PtAlTaO6 [P42nm, tetragonal], holes in the valence band by HSE06+SOC → S at carrier concentration 1e+18 cm⁻³ and T = 300 K 745 μV K⁻¹, S at carrier concentration 1e+19 cm⁻³ and T = 300 K 547 μV K⁻¹, S at carrier concentration 1e+20 cm⁻³ and T = 300 K 348 μV K⁻¹, S at carrier concentration 1e+21 cm⁻³ and T = 300 K 149 μV K⁻¹